Computed values

Compound, Symmetry, System, Functional, Length of the most stretched Si–C bond at 0% tensile strain [Å], Length of the most stretched Si–C bond at 1.2% tensile strain [Å], Length of the most stretched Si–C bond at 3% tensile strain [Å], Length of the most stretched Si–C bond at 6% tensile strain [Å], Length of the most stretched Si–C bond at 9% tensile strain [Å], Length of the most stretched Si–C bond at 12% tensile strain [Å]
hexagonal SiC (silicon carbide), No. 186, "4H phase, strain applied normal to the (0001) plane with in-plane lattice vectors fixed", r2SCAN, 1.894, 1.912, 1.941, 1.996, 2.061, 2.139